InPd₄Y₅ in P4/mmm, (110) surface, 4.9 Å slab by r2SCAN -> mean nearest-neighbour distance 2.820 Å, slab thickness d between the centres of the outermost atoms 2.627 Å, minimum nearest-neighbour distance 2.760 Å
SbP₃ in R3 by r2SCAN -> incompressibility 36 GPa
TlCsBr₂ in R-3m, Tlᵢ⁰, supercell size: 28 atoms by WC -> computed largest gap near E_F 2.280 eV, computed energy gap between occupied and unoccupied states 0.352 eV
Zn₁₀S₂TeSe₇ in C2, middle pair by HSE06 -> minimum Te–Te separation 5.628 Å
Mg₆Hg₄S₂TeSe₇ in Pm by MACE-MPA-0 (machine-learned potential) -> polycrystalline shear wave velocity 1.772 km s⁻¹, elastic Debye temperature θ_D 193.9 K
Zn₅HgS₃Se₃ in Pm, S_Se⁰ (site 3 of 3), supercell size: 24 atoms by r2SCAN -> mean outward displacement of first-shell atoms from the defect site -0.078 Å, maximum host-atom displacement 0.087 Å
Au₃Mn in P6₃/mmc, (0001) surface, 4.7 Å slab by optPBE-vdW (remark: not the ground state) -> density of states within about 0.2 eV of the Fermi energy 0.347 states/eV per atom, largest local spin magnetic moment μ_spin 4.094 μ_B
BaSrZn2SiSn in P3m1, (11-20) surface, 6.7 Å film by r2SCAN -> workfunction 3.5 eV
InB₄P₅ in Cm, Pᵢ⁰, supercell size: 30 atoms by r2SCAN -> density of states within about 0.4 eV of the Fermi energy 0.083 states/eV per atom
Mn₄VTi₃ in P4/mmm by HSE06 (remark: doubtful: the average over energy may be far from the value at the Fermi level itself, and can even change the other way) -> density of states within about 0.4 eV of the Fermi energy 0.773 states/eV per atom
Pt₂SnS₄Se₂ in P3m1, V_S⁰ (site 3 of 4), supercell size: 36 atoms by HISS -> computed largest gap near E_F 1.717 eV, computed energy gap between occupied and unoccupied states 1.717 eV
Pd₆Ge₂S in P-62m, (10-10) surface, 12.0 Å slab by PET-OMat-S (machine-learned potential) -> E_surf 1.2 J m⁻²
GaNi₈Pt₂ in C2/m, (110) surface, 3.5 Å slab by HSE06 -> computed band gap E_g 0.0 eV
La₈As₃NS₃ in R-3m by PET-OMat-S (machine-learned potential) -> elastic stiffness coefficient c44 48.27 GPa, largest normal-mode wavenumber at the simulation cell's Brillouin-zone center 255.5 cm⁻¹, Poisson's ratio ν_H in the Hill approximation 0.261, longitudinal wave speed c_L in a polycrystal 4.419 km s⁻¹, polycrystalline shear wave velocity 2.513 km s⁻¹, elastic Debye temperature θ_D 273.1 K
Sr6S5Se in C2/m by BEEF-vdW -> harmonic average of the effective mass of holes over crystal directions 0.551 m₀
SnInZr in Cmcm, (001) surface, 10.4 Å slab by HSE06 -> workfunction 4.1 eV
Ta4W3Ir in Pmmm by LDA (remark: doubtful: it includes the strain energy of another functional's geometry) -> ΔE_f -0.2 eV per atom
Ti₂Hf₂CdMgO₁₀ in Cm by r2SCAN (remark: doubtful) -> electron effective mass 4.47 m₀
InCo in P6/mmm, (10-11) surface, 10.4 Å slab by r2SCAN+rVV10 (remark: doubtful: it includes the strain energy of another functional's geometry) -> E_surf 1.6 J m⁻²
InAu₂Mg₃ in Pmc2₁, (110) surface, 4.0 Å slab by TM (remark: doubtful) -> density of states within about 0.2 eV of the Fermi energy 0.497 states/eV per atom
GaHf₃N in Cmcm, (110) surface, 9.5 Å slab by HSE06 -> computed band gap E_g 0.0 eV
AuUCsTe₃ in Cmcm, (110) surface, 12.5 Å slab by r2SCAN -> E_vac − E_VBM 4.7 eV
Ni₂As in Fm-3m, Pt_Ni, substitution level 1/16 by HSE06 -> density of states within about 0.4 eV of the Fermi energy 0.603 states/eV per atom
GaHfS in P4/nmm, Ga_S⁰, pure-element reservoirs, 24-atom supercell by PET-MAD-S 1.6 (machine-learned potential) -> formation energy 3.0 eV